DFT results

1. surface reaction Ta(NH$_2$)I$_3$(ads) + H(ads) → Ta(NH$_2$)I$_2$(ads) + HI(ads) on N-terminated ε-TaN(10$\bar{1}$1): harmonic transition-state theory on rev-vdW-DF2 (remark: this method missed its lab check on barriers; the path's real top is probably higher; only an estimate, as no saddle converged) log10 of the forward rate constant in site⁻¹ s⁻¹ at 200 °C and unit coverages -9.4, log10 of the forward rate constant in site⁻¹ s⁻¹ at 300 °C and unit coverages -5.5, log10 of the forward rate constant in site⁻¹ s⁻¹ at 400 °C and unit coverages -2.7, log10 of the backward rate constant in site⁻¹ s⁻¹ at 300 °C and unit coverages 11.1
2. CH$_3$CH(CH$_2$)CH$_3$ ligand loss, Al(CH$_3$CH(CH$_2$)CH$_3$)2(C5H4Et)(ads) → Al(CH$_3$CH(CH$_2$)CH$_3$)(C5H4Et)(ads) + CH$_3$CH(CH$_2$)CH$_3$(ads), on the Al-terminated Ni$_2$Al$_3$(10$\bar{1}$1) surface: harmonic transition-state theory on r²SCAN+rVV10//rev-vdW-DF2 (remark: the same calculation in rev-vdW-DF2 missed its lab check on barriers; an adsorbate's ring lies on the surface, and has nearly left its metal; the barrier may be too low, as DFT didn't follow the whole path) 200 °C forward rate constant, log10(k/s⁻¹) 5.9, 300 °C forward rate constant, log10(k/s⁻¹) 7.0, 400 °C forward rate constant, log10(k/s⁻¹) 7.8, log10 of the backward rate constant in site⁻¹ s⁻¹ at 300 °C and unit coverages 2.9
3. reaction Si(CH3)3(OCH(CH2N(CH3)2)(CH3))* → Si(CH3)2(OCH(CH2N(CH3)2)(CH3))* + CH3* on Cu(111): harmonic transition-state theory on r²SCAN+rVV10//rev-vdW-DF2 (remark: the same calculation in rev-vdW-DF2 missed its lab check on barriers) 200 °C forward rate constant, log10(k/s⁻¹) -5.5, 300 °C forward rate constant, log10(k/s⁻¹) -2.6, 400 °C forward rate constant, log10(k/s⁻¹) -0.6, log10 of the backward rate constant in site⁻¹ s⁻¹ at 300 °C and unit coverages -1.6, log10 of the reactive sticking probability at 300 °C -10.8
4. MoF$_6$(a) → MoF$_5$(a) + F(a) on the Mo(110) surface with a preadsorbed boron density of 23.2 atoms/nm², A = 1.12 nm²: harmonic transition-state theory on rev-vdW-DF2 (remark: this method missed its lab check on clean surfaces' barriers; only an estimate, as no saddle converged) 200 °C forward rate constant, log10(k/s⁻¹) 11.0, 300 °C forward rate constant, log10(k/s⁻¹) 11.3, 400 °C forward rate constant, log10(k/s⁻¹) 11.6, log10 of the reactive sticking probability at 300 °C 0.0
5. the reaction Pt(CH3)(CO)* → Pt(CO)* + CH3* on Pt(111): harmonic transition-state theory on rev-vdW-DF2 (remark: this method missed its lab check on barriers) 200 °C forward rate constant, log10(k/s⁻¹) 7.9, 300 °C forward rate constant, log10(k/s⁻¹) 8.7, 400 °C forward rate constant, log10(k/s⁻¹) 9.2, log10 of the backward rate constant in site⁻¹ s⁻¹ at 300 °C and unit coverages 8.0
6. AlBr$_2$Cl* → AlBr$_2$* + Cl* on the Al-terminated D0₂₃ ZrAl$_3$(110) surface: harmonic transition-state theory on r²SCAN+rVV10//rev-vdW-DF2 (remark: the same calculation in rev-vdW-DF2 missed its lab check on barriers) 200 °C forward rate constant, log10(k/s⁻¹) 11.6, 300 °C forward rate constant, log10(k/s⁻¹) 11.8, 400 °C forward rate constant, log10(k/s⁻¹) 12.0, log10 of the backward rate constant in site⁻¹ s⁻¹ at 300 °C and unit coverages 11.0, log10 of the reactive sticking probability at 300 °C 0.0
7. reaction Rh(C2H4)2(acac)* → Rh(C2H4)(acac)* + C2H4* on Rh(111) precovered with 6.4 CH3 per nm², 1.57 nm² cell, acac: acetylacetonate: harmonic transition-state theory on r²SCAN+rVV10//rev-vdW-DF2 (remark: the same calculation in rev-vdW-DF2 missed its lab check on clean surfaces' barriers; a lower path may have been missed; DFT didn't follow the whole path; the slab's lower magnetic state isn't used; may be too fast, as any rise to the separated fragments isn't counted) 200 °C forward rate constant, log10(k/s⁻¹) 0.1, 300 °C forward rate constant, log10(k/s⁻¹) 2.1, 400 °C forward rate constant, log10(k/s⁻¹) 3.4, log10 γ (reaction probability per gas-phase collision with the surface, no blocking by the layer, 300 °C) -7.4
8. decomposition of chemisorbed or physisorbed AlH$_2$(CH$_3$) to surface-bound AlH(CH$_3$) and H on Al/Ru-terminated RuAl(110): harmonic transition-state theory on rev-vdW-DF2 (remark: this method missed its lab check on barriers; a bond is so stretched that an adsorbate may be little more than its pieces) 200 °C forward rate constant, log10(k/s⁻¹) 12.4, 300 °C forward rate constant, log10(k/s⁻¹) 12.5, 400 °C forward rate constant, log10(k/s⁻¹) 12.5
9. N$_2$H$_4$(a) → NH$_2$NH(a) + H(a) on the Ru(0001) surface with a preadsorbed oxygen density of 5.9 atoms/nm², A = 1.02 nm²: harmonic transition-state theory on rev-vdW-DF2 (remark: this method missed its lab check on clean surfaces' barriers) 200 °C forward rate constant, log10(k/s⁻¹) 4.2, 300 °C forward rate constant, log10(k/s⁻¹) 5.8, 400 °C forward rate constant, log10(k/s⁻¹) 6.9, log10 of the backward rate constant in site⁻¹ s⁻¹ at 300 °C and unit coverages 2.9
10. the reaction SiHF2* → SiHF* + F* on Si/Ti-terminated Ti5Si3(0001): harmonic transition-state theory on RPBE//rev-vdW-DF2 (remark: the program warned about an electronic state; the barrier may be too low, as DFT didn't follow the whole path) 200 °C forward rate constant, log10(k/s⁻¹) 8.8, 300 °C forward rate constant, log10(k/s⁻¹) 9.5, 400 °C forward rate constant, log10(k/s⁻¹) 10.1, log10 of the backward rate constant in site⁻¹ s⁻¹ at 300 °C and unit coverages 5.2
11. splitting of surface-bound Si$_3$H$_8$ into adsorbed SiH$_3$SiH$_2$SiH$_2$ and one hydrogen adatom on the silicon-terminated (112) face of tetragonal MoSi$_2$ precovered with 5.6 iodine atoms per square nanometer, A = 1.24 nm²: harmonic transition-state theory on rev-vdW-DF2 (remark: this method missed its lab check on clean surfaces' barriers; the surface itself rearranges; the barrier may be far too high, as the path may not begin at the reactant's lowest pose; the layer rearranges into a higher form than its reference, and a lower one may exist; the search may have missed a lower arrangement of the layer) 200 °C forward rate constant, log10(k/s⁻¹) 0.4, 300 °C forward rate constant, log10(k/s⁻¹) 2.5, 400 °C forward rate constant, log10(k/s⁻¹) 3.9
12. the reaction AlH3(N(CH3)3)* → AlH3* + N(CH3)3* on Al-terminated θ-CuAl2(001) precovered with 6.2 I per nm², 1.46 nm² cell: harmonic transition-state theory on rev-vdW-DF2 (remark: this method missed its lab check on clean surfaces' barriers; the layer rearranges into a higher form than its reference, and a lower one may exist; the surface itself rearranges; no saddle, and the path may rise further; may be too fast, as any rise to the separated fragments isn't counted) 200 °C forward rate constant, log10(k/s⁻¹) 4.3, 300 °C forward rate constant, log10(k/s⁻¹) 6.0, 400 °C forward rate constant, log10(k/s⁻¹) 7.2
13. reaction (EtCp)* → CH3CH2CCHCHCHCH* on Co/Si-terminated CoSi2(110): harmonic transition-state theory on RPBE//rev-vdW-DF2 200 °C forward rate constant, log10(k/s⁻¹) 2.5, 300 °C forward rate constant, log10(k/s⁻¹) 4.2, 400 °C forward rate constant, log10(k/s⁻¹) 5.4, decadic logarithm of the backward rate coefficient in s⁻¹ at 300 °C 8.0
14. SiF$_4$* → SiF$_3$* + F* on Si-terminated PtSi(011) (b < a < c) with 10.1 Si nm⁻² preadsorbed, A = 1.58 nm²: harmonic transition-state theory on rev-vdW-DF2 (remark: this method missed its lab check on clean surfaces' barriers) 200 °C forward rate constant, log10(k/s⁻¹) 3.4, 300 °C forward rate constant, log10(k/s⁻¹) 4.8, 400 °C forward rate constant, log10(k/s⁻¹) 5.8, log10 of the backward rate constant in site⁻¹ s⁻¹ at 300 °C and unit coverages -1.0, log10 of the reactive sticking probability at 300 °C -8.2
15. the reaction SiCl4* → SiCl3* + Cl* on Ru/Si-terminated CsCl-type RuSi(110) precovered with 12.3 F per nm², 0.97 nm² cell: harmonic transition-state theory on r²SCAN+rVV10//rev-vdW-DF2 (remark: the same calculation in rev-vdW-DF2 missed its lab check on clean surfaces' barriers; the surface itself rearranges; the layer rearranges into a lower form than its reference; an adsorbed state may be short-lived; the layer has a lower arrangement that the search missed; counts from the reactant's rearranged layer; the top may be too high, as its layer is in a higher form than the reactant's; may include a further rebuilding of the surface; only an estimate, as no saddle converged; DFT didn't follow the whole path) 200 °C forward rate constant, log10(k/s⁻¹) -21.4, 300 °C forward rate constant, log10(k/s⁻¹) -15.8, 400 °C forward rate constant, log10(k/s⁻¹) -11.9
16. reaction Hf(CH3)2Cp2* + H* → Hf(CH3)2(Cp)* + CpH* on Hf/N-terminated HfN(100): harmonic transition-state theory on r²SCAN+rVV10//rev-vdW-DF2 (remark: the same calculation in rev-vdW-DF2 missed its lab check on barriers; an adsorbed state has a lower form, perhaps behind a barrier; the saddle is only one stage's, and another may be higher; a lower minimum lies just before the saddle; DFT didn't follow the whole path) log10 of the forward rate constant in site⁻¹ s⁻¹ at 200 °C and unit coverages -1.5, log10 of the forward rate constant in site⁻¹ s⁻¹ at 300 °C and unit coverages 0.7, log10 of the forward rate constant in site⁻¹ s⁻¹ at 400 °C and unit coverages 2.2